Calculated properties

r²SCAN gives Fe2Co2Al7 [C2/m] an atomic volume of 13 Å³ per atom.
HSE predicts that H2TaNbO6 [R3] has an enthalpy of formation of -2.0 eV per atom.
GGA-PBEsol gives SrCu2GeSe4 [P3221] an enthalpy of formation of -0.7 eV per atom.
r²SCAN predicts that In2CuMnS4 [Amm2] has a magnetization M of 0.5 μB per atom.
DSH gives Zn4Si3GeO12 [P-1] (at 7.5 GPa) a calculated minimum direct band gap of 6.885 eV.
GGA-PBEsol gives Hf2CrMn3 [R-3m] (+2.4% isotropic strain within the (10-10) plane) an electronic density of states near the Fermi level (within about 0.2 eV) of 1.013 states/eV per atom, an electron spin polarization in an energy window around E_F of 32.59 %, a maximum site-projected spin moment of 1.013 Bohr magnetons and a direction-averaged in-plane stress σ_ip (positive for tension) of 6.303 GPa.
PET-OMat-S (machine-learned potential) predicts that LaCsSeTe [R3m] has an atomic volume of 40 Å³ per atom.
GW (G₀W₀@r²SCAN) predicts that C2N2 [Pbca] ((001) in-plane biaxial strain of +2%, no out-of-plane cell relaxation) has a calculated minimum direct band gap of 9.224 eV.
r²SCAN predicts that GeMg4O5 [I4/mmm] has an enthalpy of formation of -2.4 eV per atom.
HSE gives Ta4ReSe10 [Cm] (remark: doubtful: it includes the strain energy of another functional's geometry) an enthalpy of formation of -0.9 eV per atom.
BLYP predicts that Ti2TaMoNi2 [P4mm] has an electronic density of states near the Fermi level (within about 0.2 eV) of 1.018 states/eV per atom.
r²SCAN+D3(BJ) predicts that W3VS8 [P-6m2] (remark: doubtful: it includes the strain energy of another functional's geometry) has an enthalpy of formation of -1.0 eV per atom.
HSE06+D3(BJ) gives Hf2Sn3S4Se6 [P3m1] an electron effective mass m* of 0.48 mₑ.
PET-OMat-S+D3(BJ) (machine-learned potential) predicts that zinc-blende BeSe [F-43m] (-1% biaxial strain in the (111) plane) has an energy difference ΔE with respect to the unstrained lattice of 2.074 meV atom⁻¹ and a direction-averaged in-plane stress σ_ip (positive for tension) of -2.034 GPa.
r²SCAN-L predicts that Ga5AlP3As3 [P3m1] has a directionally averaged hole effective mass (harmonic mean) of 0.210 mₑ.
MS-B86bl gives Cd2Be4Se3Te3 [P3m1] an atomic volume of 24 Å³ per atom.